compound & system & method & remark & adsorbate-induced VL shift vs. the surface before adsorption [eV] \\
\hline
hydroxyl-terminated alpha-Al$_2$O$_3$(0001) with 5.1 terminal and 5.1 bridging OH groups per square nanometer & intact adsorbed acetylacetone (enol), θ = 0.73 nm⁻² & r2SCAN on r2SCAN+rVV10 geometries & a bond of the surface opens & -1.50 \\